Simulation summary

When Pm3̄m LaZn(100) grown on P4/n SrBr₂(001) is calculated with r²SCAN+rVV10, the shortest interatomic distance across the interface is 2.61 angstrom and the interface dipole potential step ΔV is 0.19 eV. When the 2D heterostructure Mo₀.₂₅W₀.₇₅S₂/SiH is calculated with r²SCAN+rVV10, the Eb is 9.95 meV/Å^2, the interface spacing is 2.687 angstrom and the potential step due to the interface dipole is 0.022 eV. When a Pm3̄n Nb₃Te(100) contact to Pnma Sb₂Se₃(100) is calculated with r²SCAN+rVV10 with HSE06 band edges (remark: this method failed a lab check: a barrier's change between two metals on one substrate), the n-type SBH is 0.34 eV and the p-type SBH is 1.00 eV. When monolayer h-BN on TiSe2 is calculated with r²SCAN+rVV10 with HSE06 band edges, the n-type SBH is 4.314 eV and the p-type SBH is 1.307 eV. When Sc on InAlAs2(001) is calculated with r²SCAN with HSE06 band edges (remark: this method failed a lab check: a barrier's change between two contacts on one III–V crystal; this method failed a lab check: a barrier's change between two nitrides or other such compounds on Si or Ge), the n-type SBH is 0.43 eV and the p-type SBH is 0.93 eV. When I4̄2d CuGaTe₂(103) grown on I4̄2d AgInS₂(103) is calculated with r²SCAN+rVV10, the work of separation is 1.53 J m⁻², the shortest interatomic distance across the interface is 2.26 angstrom and the interfacial dipole shift is -0.75 eV. When Pmn2₁ Ag₃PS₄(010) grown on I4₁/a CaWO₄(112) is calculated with r²SCAN+rVV10, the work of separation is 0.51 J m⁻², the shortest interatomic distance across the interface is 2.57 angstrom and the interface dipole potential step ΔV is 0.20 eV. We ran r2SCAN on the a-Al₂O₃–crystalline Os₃Nb interface, with 2 O/nm² at the interface (remark: a learned potential made the glass) and found that its work function of the separated electrode is 4.813 eV and its unrelaxed W_sep is 2.234 J m⁻². When the 2D heterostructure GaTe/Mo₀.₇₅W₀.₂₅S₂ is calculated with r²SCAN+rVV10, the Eb is 14.53 meV/Å^2, the interface spacing is 3.636 angstrom and the potential step due to the interface dipole is -0.071 eV. We ran r²SCAN+rVV10 on R3̄m NaHoS₂(0001) grown on R3̄m RbErO₂(0001) and found that its work of separation is 1.21 J m⁻², its shortest interatomic distance across the interface is 2.33 angstrom and its interface dipole potential step ΔV is 2.13 eV. We ran r²SCAN+rVV10 on P6₃/mmc Os(0001) grown on R3̄m Pt₃Te₄(0001) and found that its work of separation is 1.96 J m⁻², its shortest interatomic distance across the interface is 2.63 angstrom and its Φ(Os) − Φ(Pt₃Te₄) is 0.76 eV. When the a-HfO₂–crystalline Ti₃Os interface, with 7 O/nm² at the interface is calculated with r²SCAN with HSE06 band edges (remark: a learned potential made the glass; doubtful), the p-type SBH is 4.06 eV. We ran r2SCAN on Cr₃Ga on top of β-Ga₂O₃(001) and found that its interfacial energy σ is 2.06 J m⁻². When the P4̄m2 InGaSb₂(112) [zincblende (110)]/I4̄2d AgAlTe₂(110) heterointerface, fit 2 is calculated with r²SCAN+rVV10 with dielectric-dependent hybrid r²SCAN band edges (remark: not checked against measurements), the VBM of InGaSb₂ relative to AgAlTe₂ is 1.04 eV and the CBM of InGaSb₂ relative to AgAlTe₂ is -1.19 eV. When the R3m BaTiO₃(112̄0)/Pmc2₁ ScAlN₂(110) [wurtzite (10-10)] heterointerface is calculated with r²SCAN+rVV10 with HSE06 band edges, the VBM of BaTiO₃ relative to ScAlN₂ is -1.89 eV and the CBM of BaTiO₃ relative to ScAlN₂ is -2.44 eV. We ran r²SCAN with hybrid band edges on amorphous Si0.8Ga0.2O1.9 on GaN (remark: a learned potential made the glass; this method failed a lab check: barrier for electrons) and found that its CBM of Si₀.₈Ga₀.₂O₁.₉ relative to GaN is 2.842 eV.